| formula | case | method | remark | initial-state Al 2p binding-energy shift from the perfect crystal (one atom 2.0 Å from the defect's centre, the lower in value of 2 sorts there) [eV] | initial-state Al 2p binding-energy shift from the perfect crystal (one atom 2.0 Å from the defect's centre, the higher in value of 2 sorts there) [eV] | initial-state Al 2p binding-energy shift from the perfect crystal (one atom 2.5 Å from the defect's centre) [eV] | initial-state Al 2p binding-energy shift from the perfect crystal (one atom 2.9 Å from the defect's centre) [eV] | initial-state Al 2p binding-energy shift from the perfect crystal (one atom 3.1 Å from the defect's centre, the lower in value of 2 sorts there) [eV] | initial-state Al 2p binding-energy shift from the perfect crystal (one atom 3.1 Å from the defect's centre, the higher in value of 2 sorts there) [eV] |
|---|---|---|---|---|---|---|---|---|---|
| wurtzite aluminum nitride | pair made of O replacing N and Zr replacing Al, charge state -2 | r2SCAN | such values missed their lab check, which had only other elements | -1.07 | -0.85 | -1.25 | -0.81 | -0.98 | -0.70 |